r2SCAN+rVV10 run on hexagonal BN (0001) with a tetragonal ZrH2 (101) overlayer finished: minimum distance across the interface d_min = 2.97 Å, interfacial dipole shift = 0.461 eV